According to GGA-PBEsol, a neutral F vacancy in TlTaF₆ [R-3m] (24 atoms/cell) has a net spin moment of the cell of 0.999 μB and a largest spin moment on one atom of 0.454 μB.

According to r²SCAN, a neutral Sr vacancy (site 2 of 2) in RbKSr2I6 [R3] (30-atom cell) has a net spin moment of the cell of 2 μB and a largest spin moment on one atom of 0.296 μB.

According to r²SCAN, a Rh substitutional on Si in zinc-blende SiGe [F-43m] (sublattice concentration 1/16) has a net spin moment of the cell of 0.940 μB and a largest spin moment on one atom of 0.286 μB.

According to TASK, a Bi substitutional on Te in K₃TeH [Pm-3m] (sublattice concentration 1/8) has a net spin moment of the cell of 0.990 μB.

At the LDA+U+SOC level, an Er substitutional on La in zircon-type LaVO₄ (sublattice concentration 1/6) (remark: doubtful) shows a net spin moment of the cell of 2.765 μB, a largest spin moment on one atom of 2.727 μB and a largest orbital moment on one atom, in size of 3.069 μB.

At the r²SCAN level, a Bi substitutional on Se in BeAg₂SnSe₄ [I-4] (sublattice concentration 1/16) shows a net spin moment of the cell of 1 μB and a largest spin moment on one atom of 0.210 μB.

At the r²SCAN+rVV10 level, a neutral Cd vacancy (site 1 of 3) in PbCd₃S₄ [Pm] (32 atoms/cell) shows a net spin moment of the cell of 2 μB and a largest spin moment on one atom of 0.580 μB.

At the LDA level, Zn substituting for V in scheelite-type YVO4 [I41/a] (1 in 4) (remark: doubtful: the moment doesn't fit the electron count, so bands are partly filled on this k-mesh) shows a net spin moment of the cell of 1.696 μB and a largest spin moment on one atom of 0.503 μB.

At the GGA-PBEsol level, a Pb substitutional on Ni in NiO [R-3m] (sublattice concentration 1/14) shows a net spin moment of the cell of 2 μB and a largest spin moment on one atom of 1.333 μB.

According to LDA+U, a neutral O vacancy (next to 2 Mn and 1 Pd) in MnPdO4 [C2/m] (36-atom cell) (remark: not the ground state) has a net spin moment of the cell of 18 μB and a largest spin moment on one atom of 3.308 μB.

According to PBEsol+D3(BJ), a Sb substitutional on Se in MgCdSe₂ [P-4m2] (sublattice concentration 1/16) has a net spin moment of the cell of 0.998 μB and a largest spin moment on one atom of 0.229 μB.

At the GGA-PBEsol level, a neutral In vacancy (site 1 of 3) in ScIn₆AlN₈ [C2/m] (32 atoms/cell) shows a net spin moment of the cell of 0.932 μB and a largest spin moment on one atom of 0.101 μB.

At the r²SCAN level, a Ga substitutional on vanadium in zircon LuVO₄ (sublattice concentration 1/6) shows a net spin moment of the cell of 2 μB and a largest spin moment on one atom of 0.372 μB.

At the r²SCAN+rVV10 level, a F substitutional on O (2-fold site) in Ba₅Cr₅O₁₄ [P-3m1] (sublattice concentration 1/14) (remark: not the ground state) shows a net spin moment of the cell of 13 μB and a largest spin moment on one atom of 2.524 μB.

According to r²SCAN+D3(BJ), Ge substituting for Ga in AgCd2GaSe4 [I-42m] (1 in 5) (remark: doubtful: the moment doesn't fit the electron count, so bands are partly filled on this k-mesh) has a net spin moment of the cell of 0.750 μB and a largest spin moment on one atom of 0.126 μB.

At the r²SCAN+rVV10 level, a Cl substitutional on S (site 1 of 4) in CsCr₅S₈ [C2/m] (sublattice concentration 1/16) (remark: not the ground state) shows a net spin moment of the cell of 31 μB and a largest spin moment on one atom of 3.066 μB.

According to LDA, a La substitutional on Nb in KNbO₃ [Pm] (sublattice concentration 1/6) has a net spin moment of the cell of 1.999 μB and a largest spin moment on one atom of 0.548 μB.

According to GGA-PBEsol, a neutral Ar interstitial in NaCuZr2F11 [P-1] (30-atom cell) has a net spin moment of the cell of 2 μB and a largest spin moment on one atom of 0.748 μB.

At the GGA-PBEsol level, an Ir substitutional on Mg in wurtzite MgSe [P6₃mc] (sublattice concentration 1/36) shows a net spin moment of the cell of 3 μB and a largest spin moment on one atom of 1.493 μB.

According to LDA, a P substitutional on O (next to 2 Bi) in Bi₆MoO₁₂ [R-3] (sublattice concentration 1/24) has a net spin moment of the cell of 1 μB and a largest spin moment on one atom of 0.569 μB.

According to r²SCAN, a neutral Rh vacancy in KSrRhH₆ [F-43m] (36 atoms/cell) (remark: doubtful) has a net spin moment of the cell of 0.407 μB and a largest spin moment on one atom of 0.043 μB.

At the GGA-PBEsol level, the neutral Cu interstitial in AmOCl [P4/nmm] (24 atoms/cell) shows a net spin moment of the cell of 49 μB and a largest spin moment on one atom of 5.401 μB.

According to r²SCAN+D3(BJ), a neutral Ge vacancy in SrMoGeO₅ [C2/c] (32 atoms/cell) (remark: doubtful: the moment doesn't fit the electron count, so bands are partly filled on this k-mesh) has a net spin moment of the cell of 1.333 μB and a largest spin moment on one atom of 0.339 μB.

According to r²SCAN, a neutral K vacancy (8-fold site) in K₄CdCl₆ [R-3c] (44 atoms/cell) has a net spin moment of the cell of 1 μB and a largest spin moment on one atom of 0.070 μB.

According to GGA-PBEsol, an As substitutional on O (site 1 of 2) in Pb₃O₄ [P4₂/mbc] (sublattice concentration 1/16) has a net spin moment of the cell of 0.926 μB and a largest spin moment on one atom of 0.304 μB.

At the GGA-PBEsol level, a Ni substitutional on Fe in RbFeS₂ [Immm] (sublattice concentration 1/8) shows a net spin moment of the cell of 2 μB and a largest spin moment on one atom of 2.460 μB.

At the r²SCAN+rVV10 level, a Sr substitutional on Zr in Ruddlesden-Popper Ba₂ZrO₄ (sublattice concentration 1/5) shows a net spin moment of the cell of 2 μB and a largest spin moment on one atom of 0.446 μB.

According to r²SCAN, a neutral O vacancy (site 2 of 4) in FeAsO₄ [P-1] (36 atoms/cell) has a net spin moment of the cell of 0.000 μB and a largest spin moment on one atom of 3.954 μB.

According to r²SCAN+rVV10, a Li substitutional on Hg in CsNaHgS₂ [Cmme] (sublattice concentration 1/6) has a net spin moment of the cell of 1 μB and a largest spin moment on one atom of 0.240 μB.

At the RS-DDH level, a neutral Li interstitial in K₂LiSb [Cmcm] (32 atoms/cell) (remark: doubtful) shows a net spin moment of the cell of 1 μB.

According to r²SCAN+D3(BJ), a Zr substitutional on La in KLaTi₂O₆ [Imm2] (sublattice concentration 1/4) (remark: doubtful) has a net spin moment of the cell of 0.480 μB and a largest spin moment on one atom of 0.054 μB.

At the r²SCAN level, a Cu substitutional on Zn in ZnAl₂Se₄ [P-42m] (sublattice concentration 1/8) shows a net spin moment of the cell of 1 μB and a largest spin moment on one atom of 0.278 μB.